Ga5 Nb2 Zn1 (Cmmm)
functional: DFT (PBEsol)
remark: without LO-TO splitting
maximum zone-center phonon frequency (no LO-TO splitting): 269 cm^-1

F6 Ga1 Na1 Sn1 (P3), same cell size and shape as InSnGaF$_6$
functional: DFT-LDA
computed band gap: 3.94 eV

Ga4 La1 Sr1 (I$\bar{4}$m2)
functional: HSE06 hybrid DFT
average DOS within approximately ±0.2 eV of the Fermi level: 0.565 states/eV per atom

Hf2 O1 Sn2 (P$\bar{3}$m1)
functional: HSE06 hybrid DFT
remark: without LO-TO splitting
maximum zone-center phonon frequency (no LO-TO splitting): 377 cm^-1

manganese hexafluorotitanate (R$\bar{3}$), same cell size and shape as MnNiF$_6$
functional: HSE06 hybrid DFT
net magnetic moment μ: 0.62 μB/atom

Cd1 N6 (C2), at 10 GPa
functional: rVV10
computed band gap: 1.49 eV

Ga1 Mg1 Pd1 Pt1 (Pmmm)
functional: MACE-MPA-0 (machine-learned potential)
frequency of the lowest Γ-point optical mode (negative values denote imaginary frequencies): 85.04 cm^-1

Ru3 Zr5 (P4/mmm), uniaxial strain ∥ [110]: -0.75%
functional: r2SCAN meta-GGA
atomic volume: 18.6 Å³/atom

Au1 Ir4 Pd1 Zn6 (I4/mmm)
functional: r2SCAN meta-GGA
atomic volume: 13.9 Å³/atom

Sr6Te2S3Se (C2)
functional: DFT (PBEsol)
formation energy from the elements: -1.99 eV/atom

karelianite (vanadium sesquioxide), ε$_{biax}$ = -3% in the (10$\bar{1}$0) plane, all other strains zero
functional: MACE-MPA-0 (machine-learned potential)
remark: without LO-TO splitting
maximum zone-center phonon frequency (no LO-TO splitting): 722 cm^-1

Br3 Cs4 I1 (Cmmm)
functional: DFT (PBEsol)
formation energy from the elements: -1.85 eV/atom

F5 Fr2 Rh1 (P4/mmm), under biaxial strain of -2% in the (001) plane
functional: r2SCAN-L
maximum site-projected spin moment: 0.000 μ_B

Al2 Co1 Fe1 Mn2 (I4/mmm)
functional: BLYP
remark: doubtful: it includes the strain energy of another functional's geometry
energy of mixing ΔE$_{mix}$ (reference states: FeCo$_3$Al$_2$ and FeMn$_3$Al$_2$, both in space group P4/mmm): 42.38 meV per atom

ZnY2 (P4/mmm)
functional: revTPSS
remark: doubtful: it includes the strain energy of another functional's geometry
formation energy from the elements: -0.22 eV/atom

TiRu2Al3 (Pm)
functional: PET-MAD-S 1.6 (machine-learned potential)
bulk modulus: 139 GPa